Computed values

β-SiC by DFT-r2SCAN -> structural energy difference relative to the R3m form 0.00 meV/atom